Computed values

Formula; Symmetry; Case; Method; Remark; Result
Ge2LaNiRu; I-4m2; neutral Ge_{Ru}, 25-atom cell, chemical potentials of the pure elements; PET-OMAD-S (machine-learned potential); -; defect formation energy 0.60 eV
B3Ba4N6Na; Im-3m; neutral N_{i}, 28-atom cell, chemical potentials of the pure elements; PBEsol+D3(BJ); doubtful: it includes the strain energy of another functional's geometry; defect formation energy 1.86 eV
Cu2Ni3Ru2; R3m; Ag_{Cu} (next to 6 Cu and 6 Ni), 25% Ag-doped; r²SCAN+rVV10; doubtful; total spin magnetic moment of the cell 4.149 μ_B
Cd4HgSSe4; Imm2; -; DFT-PBEsol; doubtful: the gap is so narrow that the bands may be inverted; effective mass of electrons 0.03 m_e
indium antimony telluride; C2/c; -; DFT-PBEsol; -; electronic density of states near the Fermi level (within about 0.4 eV) 0.316 states/eV per atom
FeGaInSe4; I-4; -; DFT-PBEsol; -; "electronic density of states near the Fermi level (within about 0.4 eV) 0.383 states/eV per atom; spin polarisation in the vicinity of the Fermi level -91.28 %; maximum spin magnetic moment on a single atom 3.177 μ_B; enthalpy of mixing ΔH_mix from the I-42m end members FeIn2Se4 and FeGa2Se4 -0.605 meV atom⁻¹"
Co4NiPd; Amm2; (010) face, slab thickness = 7.6 Å; DFT-PBEsol; -; "electronic density of states near the Fermi level (within about 0.2 eV) 1.111 states/eV per atom; spin polarisation in the vicinity of the Fermi level -74.73 %; maximum spin magnetic moment on a single atom 1.999 μ_B"
Cu3Ni2Pt; P3m1; (11-20) face, slab thickness = 5.2 Å; HISS; -; computed energy band gap 0.00 eV
Sn4Sr3Zn2; -; (110) slab, approximately 9 Å thick, indexed in the ordered unit cell, with Ge on the outermost Sn sites; DFT-PBEsol; -; "mean nearest-neighbor separation 2.827 angstrom; z_max − z_min of the atomic positions 7.287 angstrom; nearest-neighbor distance between a substituted site and the rest of the film 2.489 angstrom"
TaNiSi; R-3m; Ge substituting for Si, 1 in 8; r²SCAN-L; -; electronic density of states near the Fermi level (within about 0.4 eV) 0.542 states/eV per atom
CsPtF6; R-3m; -; PET-MAD-S 1.6 (machine-learned potential); -; compression modulus 18 GPa
Al2Ga3P4Sb; Imm2; (100) face, slab thickness = 7.9 Å; DFT-r2SCAN; -; surface energy per unit area 0.80 J m-2
Ag8Cu; P-31m; (0001) face, slab thickness = 13.9 Å; DFT-HSE06; -; electronic density of states near the Fermi level (within about 0.2 eV) 0.280 states/eV per atom
Cs4FeO3; P-1; Al substituting for Fe, 1 in 4; DFT-HSE06; doubtful: two programs disagree under PBEsol; total spin magnetic moment of the cell 13 μ_B
Co3Cu; P4/mmm; -; DFT-HSE06; doubtful: it includes the strain energy of another functional's geometry; formation energy 0.01 eV per atom
AuGa3Ge2La3; P-62m; (10-10) face, slab thickness = 6.3 Å; r²SCAN+D3(BJ)-ATM+SOC; -; electron work function 2.54 eV
AsGa3InSb3; Pm; P_{Sb} (site 2 of 3), on 1 of 12 sublattice sites; DFT-r2SCAN; -; "lattice parameter a 7.062 angstrom; cell parameter along the b axis 4.286 angstrom; lattice constant c 7.446 angstrom; mean distance between the dopant and its 4 nearest neighbours 2.461 angstrom; ΔV/V (per-atom volumes) -2.199 %"
HfFeCo4; F-43m; -; DFT-r2SCAN; -; "electronic density of states near the Fermi level (within about 0.4 eV) 0.915 states/eV per atom; spin polarisation in the vicinity of the Fermi level -56.56 %; maximum spin magnetic moment on a single atom 3.090 μ_B"
Ta5Mo; Cmmm; (010) surface, 13.8 Å film; DFT-HSE06; doubtful: it includes the strain energy of another functional's geometry; surface energy per unit area 2.79 J m-2
AsNiO4; I41md; (100) face, slab thickness = 9.3 Å; HISS; -; magnetic moment per atom 0.17 μB per atom
Cs3H4KS2Se2; P1; -; DFT-r2SCAN; -; formation energy -0.87 eV per atom
Br6InRh; C2; -; optB86b-vdW; -; computed smallest direct gap 1.678 eV
vanadium aluminium carbide MAX phase; -; Mn_{V}, on 1 of 16 sublattice sites; DFT-HSE06; -; energy of substitution 3.08 eV
AgBF5; P4/n; O substituting for F (2-fold site), 2.5% O; DFT-r2SCAN; -; electronic density of states near the Fermi level (within about 0.4 eV) 0.194 states/eV per atom